DFT results

Formula  System  Method  Remark  Result
the reaction Si2H6* + Cl* → SiH3SiH2* + HCl* on Si-terminated IrSi(011) (axes b < a < c) precovered with 8.9 Cl per nm²  1.57 nm² cell  r2SCAN+rVV10//rev-vdW-DF2  the same calculation in rev-vdW-DF2 missed its lab check on clean surfaces' barriers  E_act vs. separately adsorbed reactants 1.44 eV; E_a of the reverse step, with the products adsorbed apart as the reference 2.52 eV
one W atom on defective free-standing monolayer 1H-MoS2 (a single V_S in the upper face) under 6% biaxial tension  -  HSE06+rVV10 on r2SCAN+rVV10 geometries  not checked against measurements; assumes that the spin changes freely  top-to-bottom penetration barrier (E_b) from the as-landed adsorbed state 0.80 eV; activation energy for passing through the sheet from below, starting from the landing site 0.80 eV